Simulation summary

[r2SCAN] Pr2C2Te [C2/c]: volume = 23.1 Å³/atom
[HSE06+D3] BaSnF4 [P4/nmm, No. 129]: calculated least direct gap = 4.50 eV, calculated band gap with spin-orbit coupling = 4.40 eV, density = 5.46 g/cm³, energy above competing phases = -20 meV/atom; vs experiment: density = 5.15 g/cm³ (tetragonal, X-ray density)
[r2SCAN] PaMnSi [Pnma, No. 62]: bulk modulus = 102 GPa
[r2SCAN] Cs2NaGdI6(1 1 1) surface [Fm-3m, No. 225]: surface energy = 0.14 J/m2
[r2SCAN] NbNi3 [Pmmn]: density = 9.28 g/cm³, cohesive energy = 5.38 eV/atom, states at Fermi level = 0.631 per eV per atom
[r2SCAN] Sc3Zr2N4 [C2/m, No. 12]: shear modulus = 126 GPa, Young's modulus = 307 GPa
[r2SCAN+rVV10] ScNbNi2Sn2 [R3m], (01-12) surface (remark: from the mean of two faces 0.8 eV apart; about 0.5 eV more on a face of like energy; a learned potential puts a cut that couldn't be used 0.22 J/m² lower): semilocal electron affinity = 3.43 eV, semilocal ionisation energy = 3.97 eV
[r2SCAN] hexagonal MnNiGa: density = 7.84 g/cm³, energy above competing phases = -29 meV/atom, cohesive energy = 3.93 eV/atom, states at Fermi level = 0.39 per eV per atom